With PBEsol, we obtain for GeSiCSn [Cm] a density of electronic states g(E) within roughly 0.4 eV on either side of the Fermi level of 0.071 states/eV per atom.
Calculations on Te substituting for S in TiS [P-6m2] (1 in 27) with HSE12s yield a density of electronic states g(E) within roughly 0.4 eV on either side of the Fermi level of 0.142 states/eV per atom.
With SOGGA, we obtain for S substituting for N in Ti3FeN [Cmcm] (1 in 6) a density of electronic states g(E) within roughly 0.4 eV on either side of the Fermi level of 0.737 states/eV per atom.
With r2SCAN, we obtain for neutral interstitial Y in Y3NiIn3Si2 [P31m] (27-atom cell) a density of electronic states g(E) within roughly 0.4 eV on either side of the Fermi level of 0.494 states/eV per atom.
Calculations on Zr5S2 [C2/c] with HSE06 yield a density of electronic states g(E) within roughly 0.4 eV on either side of the Fermi level of 0.506 states/eV per atom.
Calculations on a Cd-for-Na substitution in NaInGe [F-43m] (1 in 8) with AM05 yield a density of electronic states g(E) within roughly 0.4 eV on either side of the Fermi level of 0.173 states/eV per atom.
With HSE06, we obtain for a neutral vacancy on the Pd sublattice (8-fold site) in Sr2Pd3InSn4 [P-4m2] (30-atom cell) a density of electronic states g(E) within roughly 0.4 eV on either side of the Fermi level of 0.366 states/eV per atom.
Calculations on a Ta-for-vanadium substitution (next to 3 N) in V8Ga2C3N3 [P-3m1] (12.5% Ta) with HSE06 yield a density of electronic states g(E) within roughly 0.4 eV on either side of the Fermi level of 0.353 states/eV per atom.
Calculations on CaCu8Zn4 [C2/m] with r2SCAN yield a density of electronic states g(E) within roughly 0.4 eV on either side of the Fermi level of 0.338 states/eV per atom.
With r2SCAN+rVV10, we obtain for Sr3NbFe2O9 [P-3m1] a density of electronic states g(E) within roughly 0.4 eV on either side of the Fermi level of 0.178 states/eV per atom, an electron spin polarization in an energy window around EF of -0.47 % and a highest spin magnetic moment among all atomic sites of 3.637 μ_B.
With r2SCAN, we obtain for a Li-for-Cu substitution in AgCuIn4 [Fmmm] (1 in 4) a density of electronic states g(E) within roughly 0.4 eV on either side of the Fermi level of 0.346 states/eV per atom.
With PBEsol, we obtain for a neutral vacancy on the Ga sublattice in Zr4Ru5Ga [P4/mmm] (40-atom cell) a density of electronic states g(E) within roughly 0.4 eV on either side of the Fermi level of 0.404 states/eV per atom.
Calculations on neutral antisite Cu on the Te sublattice (next to 3 Ag, 2 Sn and 1 Te) in AgCuSnTe3 [P21/m] (24-atom cell) with r2SCAN (remark: doubtful: the cells may differ in a second way, such as a distortion that only some of them made, so their differences needn't come from the stated change) yield a density of electronic states g(E) within roughly 0.4 eV on either side of the Fermi level of 0.414 states/eV per atom.
With vdW-DF2, we obtain for Mn3Rh2Pt [P-3m1] a density of electronic states g(E) within roughly 0.4 eV on either side of the Fermi level of 0.598 states/eV per atom, an electron spin polarization in an energy window around EF of 56.78 % and a highest spin magnetic moment among all atomic sites of 3.769 μ_B.
Calculations on Ti [P6/mmm] with r2SCAN+D3(BJ) yield a density of electronic states g(E) within roughly 0.4 eV on either side of the Fermi level of 1.003 states/eV per atom.
With LDA, we obtain for Pd6AlCd [P4/mmm] a density of electronic states g(E) within roughly 0.4 eV on either side of the Fermi level of 0.811 states/eV per atom.
With r2SCAN, we obtain for a W-for-Mo substitution (next to 8 Ta) in Ta5Mo4 [P-3m1] (1 in 16) a density of electronic states g(E) within roughly 0.4 eV on either side of the Fermi level of 0.788 states/eV per atom.
With r2SCAN+D4, we obtain for a Ga-for-Al substitution in Ag2Zn3Al2 [C2/m] (1 in 8) a density of electronic states g(E) within roughly 0.4 eV on either side of the Fermi level of 0.295 states/eV per atom.
With HSE06, we obtain for Zr2PdNiCu2In2 [P-4m2] a density of electronic states g(E) within roughly 0.4 eV on either side of the Fermi level of 0.307 states/eV per atom.
With PBEsol, we obtain for Fe substituting for Ru (13-fold site) in Ti2Ta2NbRu5 [P4/mmm] (1 in 20) a density of electronic states g(E) within roughly 0.4 eV on either side of the Fermi level of 0.666 states/eV per atom, an electron spin polarization in an energy window around EF of 1.14 %, a total magnetic moment per cell of 1.57 μ_B and a highest spin magnetic moment among all atomic sites of 1.549 μ_B.
Calculations on Ti3Ag2 [I4/mmm] with LDA yield a density of electronic states g(E) within roughly 0.4 eV on either side of the Fermi level of 1.119 states/eV per atom.
With r2SCAN, we obtain for a neutral vacancy on the In sublattice in BaMg2AgIn [I4mm] (45-atom cell) a density of electronic states g(E) within roughly 0.4 eV on either side of the Fermi level of 0.644 states/eV per atom.
Calculations on a neutral Ag-on-La antisite (14-fold site) in La5Ag2In [I4/mcm] (32-atom cell) with r2SCAN yield a density of electronic states g(E) within roughly 0.4 eV on either side of the Fermi level of 1.157 states/eV per atom.
Calculations on a Cu-for-Ni substitution (4-fold site) in Sr2RhNi3Sb4 [C222] (1 in 9) with PBEsol yield a density of electronic states g(E) within roughly 0.4 eV on either side of the Fermi level of 0.584 states/eV per atom.